r²SCAN predicts that O-vacancy defect near the interface of an amorphous SiO2 film on amorphous InGaZnO4 (model #2) (d_int = 5.7 Å (in a-SiO2, from interface #2)) (remark: one site in one model; one charge is only metastable; the same calculation in HSE06 missed its lab check) has a +2/+1 CTL referenced to the VBM of amorphous InGaZnO4 of 1.81 eV, a +2/0 CTL referenced to the VBM of amorphous InGaZnO4 of 1.75 eV and a +1/0 CTL referenced to the VBM of amorphous InGaZnO4 of 1.70 eV.